Simulation summary

Compound, Space group, System, Method, Remark, ΔEf [eV]
Ti₃Co₃GeSi₂, "P31m, trigonal", "neutral Ge-on-Si antisite defect (Ge(Si)), 27-atom cell, from the pure elements", DFT (LDA), doubtful: it includes the strain energy of another functional's geometry, 0.40
Hf₃SnS₈, "P-3m1, trigonal", "neutral interstitial H (Hᵢ), 36-atom cell, from the pure elements", PBE+D3(BJ), -, 0.72
stannite Cu₂HgSiTe₄, -, "neutral vacant Hg site (Va(Hg)), 32-atom cell, from the pure elements", DFT-PBE, -, 0.84
CuAlSSe, Cm, "neutral Se-on-S antisite, under -2.25% of biaxial strain in the (11-20) plane (on the ordered crystal's own axes), 36-atom cell, from the pure elements", DFT-PBE, -, 0.51
SnSi₄C₅, "P3m1, trigonal", "neutral vacant Si site (Va(Si)) (site 2 of 4), 30-atom cell, from the pure elements", DFT (LDA), doubtful: it includes the strain energy of another functional's geometry, 7.68
Ga₂Al₂N₃P, "P3m1, trigonal", "neutral interstitial Li (Liᵢ), 32-atom cell, from the pure elements", PBE+D3(BJ), doubtful: it includes the strain energy of another functional's geometry, 1.28
TiMoCoAl5, P4/mmm, "neutral Al vacancy (next to 8 Al and 4 Mo), 32-atom cell, from the pure elements", PET-OMat-S (machine-learned potential), -, 1.99
rock-salt barium sulfide, "Fm-3m, cubic", "neutral vacant S site (Va(S)), 32-atom cell, S-rich", DFT-r2SCAN, -, 5.04
LiLa₄AuO₈, "Cmmm, orthorhombic", "neutral Au-on-La antisite defect (Au(La)) (site 2 of 2), 28-atom cell, from the pure elements", MACE-MPA-0 (machine-learned potential), -, 8.61
PtPd₅Si₃, "Amm2, orthorhombic", "neutral vacant Pd site (Va(Pd)) (site 1 of 3), 36-atom cell, from the pure elements", PET-OMAD-S (machine-learned potential), -, 1.54
MoP (molybdenum phosphide), "P3m1, trigonal", "neutral Mo-on-P antisite defect (Mo(P)), under +2.4% of biaxial strain in the (0001) plane, 36-atom cell, P-rich", DFT-PBEsol, -, 6.04
Ta₃NbC₄, "R-3m, rhombohedral", "neutral vacant Ta site (Va(Ta)) (site 1 of 2), 32-atom cell, from the pure elements", PET-OMAD-S (machine-learned potential), -, 4.52